Calculated properties

| crystal | symmetry | system | method | result |
|---|---|---|---|---|
| CrCuAl | P4/nmm | zinc replacing aluminum, site fraction 1/8 | optB86b-vdW | DOS within ~0.4 eV of EF 0.469 states/eV per atom |
| ordered LaPd2In0.5Al1.5 | C222 | cadmium replacing aluminum (5-fold site), site fraction 1/9 | r²SCAN | DOS within ~0.4 eV of EF 0.598 states/eV per atom |
| Au3Sb2 | P2_1/c | neutral antimony-on-gold antisite (4-fold site), 30 atoms/cell | WC | DOS within ~0.4 eV of EF 0.364 states/eV per atom |
| ordered In0.5Al2.5N2P | Cm | iron replacing aluminum (site 3 of 5), site fraction 1/15 | LDA | DOS within ~0.4 eV of EF 0.147 states/eV per atom; spin polarization near the Fermi level -56.62 %; net magnetic moment of the simulation cell (spin only) 3.99 μ_B; highest spin magnetic moment among all atomic sites 3.195 μ_B |
| Co2PdNi | I-4m2 | - | r2SCAN+rVV10 | DOS within ~0.4 eV of EF 0.803 states/eV per atom; spin polarization near the Fermi level -68.44 %; highest spin magnetic moment among all atomic sites 2.076 μ_B |
| Hf2MoPt | Fm-3m | - | vdW-DF3-opt1 | DOS within ~0.4 eV of EF 0.423 states/eV per atom |
| Y8ZnP3Te4 | R-3m | arsenic replacing phosphorus, site fraction 1/6 | GGA-PBEsol | DOS within ~0.4 eV of EF 0.440 states/eV per atom |
| Ti2VIr2CoAl2 | P-4m2 | zinc replacing aluminum, site fraction 1/8 | r²SCAN | DOS within ~0.4 eV of EF 0.210 states/eV per atom; spin polarization near the Fermi level 49.87 %; net magnetic moment of the simulation cell (spin only) 15.03 μ_B; highest spin magnetic moment among all atomic sites 2.240 μ_B |
| Sc2NO | R-3m | lutetium replacing scandium, site fraction 1/26 | optB88-vdW | DOS within ~0.4 eV of EF 0.268 states/eV per atom |
| Y2Fe2CSn2 | C2/m | - | HSE12s | DOS within ~0.4 eV of EF 0.398 states/eV per atom |
| ZrFe4Al8 | I4/mmm | neutral iron-on-aluminum antisite (12-fold site), 26 atoms/cell | GGA-PBEsol | DOS within ~0.4 eV of EF 0.591 states/eV per atom; spin polarization near the Fermi level -20.05 %; net magnetic moment of the simulation cell (spin only) 12.93 μ_B; highest spin magnetic moment among all atomic sites 2.130 μ_B |
| Y5Ir3 | P6_3/mcm | - | r²SCAN | DOS within ~0.4 eV of EF 0.669 states/eV per atom |
| Mg6PtIn2 | P31m | zinc replacing platinum, site fraction 1/6 | HSE12 | DOS within ~0.4 eV of EF 0.294 states/eV per atom |
| Sr2CaZn9 | C2/m | neutral strontium vacancy, 36 atoms/cell | r²SCAN | DOS within ~0.4 eV of EF 0.444 states/eV per atom |
| Zr3Ni2Si4 | C2/m | neutral silicon vacancy (3-fold site), 27 atoms/cell | r2SCAN+rVV10 | DOS within ~0.4 eV of EF 0.474 states/eV per atom |
| La3PSe2 | C2/m | neutral phosphorus interstitial, 36 atoms/cell | r²SCAN | DOS within ~0.4 eV of EF 0.427 states/eV per atom |
| Mo3As | Pm-3n | - | r²SCAN | DOS within ~0.4 eV of EF 0.632 states/eV per atom; arithmetic mean of the Voigt and Reuss shear moduli 96.45 GPa; Hill-averaged Young's modulus 256.4 GPa; elastic stiffness coefficient c11 399.0 GPa; elastic stiffness coefficient c12 175.2 GPa; elastic stiffness coefficient c44 87.33 GPa |
| ZrCo3Si2 | P6/mmm | neutral carbon in an interstitial position, 36 atoms/cell | LDA | DOS within ~0.4 eV of EF 0.654 states/eV per atom |
| Zr3C2S | P6_3/mmc | - | r²SCAN | DOS within ~0.4 eV of EF 0.207 states/eV per atom |
| Pd12Sn3Bi | P4/mmm | neutral palladium interstitial, 32 atoms/cell | GGA-PBEsol | DOS within ~0.4 eV of EF 0.320 states/eV per atom |
| Ta4NbMoC3 | P3m1 | neutral tantalum vacancy (site 1 of 4), 36 atoms/cell | GGA-PBEsol | DOS within ~0.4 eV of EF 0.399 states/eV per atom |
| Ag4Cu3Al | P3m1 | cadmium replacing aluminum, site fraction 1/4 | vdW-DF3-opt2 | DOS within ~0.4 eV of EF 0.290 states/eV per atom |
| Sr2AuCu | P2_1/m | lanthanum replacing strontium (next to 3 Au and 4 Cu), site fraction 1/16 | GGA-PBEsol | DOS within ~0.4 eV of EF 0.552 states/eV per atom |
| KLaTa2O6 | Fm-3m | - | LAK | DOS within ~0.4 eV of EF 0.268 states/eV per atom |
| Sc5Si6 | P2/m | - | HSE06 | DOS within ~0.4 eV of EF 0.330 states/eV per atom |
| Co2ZrSi2 | I4/mmm | cadmium replacing cobalt, Cd doping level: 25% | LDA | DOS within ~0.4 eV of EF 0.615 states/eV per atom |
| Ti2In3 | P4/m | tantalum replacing titanium, site fraction 1/12 | r²SCAN | DOS within ~0.4 eV of EF 0.572 states/eV per atom |
| TiAu4Zn3 | P4/mmm | neutral titanium vacancy, 32 atoms/cell | HSE06 | DOS within ~0.4 eV of EF 0.382 states/eV per atom |
| MgCr3Fe2O8 | R3m | neutral oxygen vacancy (next to 2 Cr and 2 Fe), 28 atoms/cell | GGA-PBEsol | DOS within ~0.4 eV of EF 0.500 states/eV per atom; spin polarization near the Fermi level 5.75 %; net magnetic moment of the simulation cell (spin only) 16.21 μ_B; highest spin magnetic moment among all atomic sites 3.370 μ_B |
| Co5Cu3Al2 | Pm | - | GGA-PBEsol | DOS within ~0.4 eV of EF 1.018 states/eV per atom; spin polarization near the Fermi level -56.02 %; highest spin magnetic moment among all atomic sites 1.640 μ_B; energy of mixing ΔE_mix (reference states: Cu4Al and Co4Al, both in space group R-3m) 83.31 meV atom⁻¹ |
| titanium monoselenide (TiSe) | P-6m2 | tellurium replacing selenium, site fraction 1/18 | r²SCAN | DOS within ~0.4 eV of EF 0.336 states/eV per atom |
| TiTa5Al2C4 | P3m1 | gallium replacing aluminum (next to 6 Al and 6 Ta), site fraction 1/8 | r²SCAN | DOS within ~0.4 eV of EF 0.272 states/eV per atom |